Simulation summary

Calculations on Ru(Se2O5)(SeO4) in Cc with DFT (r2SCAN) yield a 4d orbital population per Ru atom (occupied states) of 5.9, a centroid of the occupied Ru 4d PDOS (E_VBM = 0) of -3.40 eV, a 4p orbital population per Se atom (occupied states) of 1.8, a centroid of the occupied Se 4p PDOS (E_VBM = 0) of -6.00 eV, a 2p orbital population per O atom (occupied states) of 4.7 and a centroid of the occupied O 2p PDOS (E_VBM = 0) of -3.75 eV.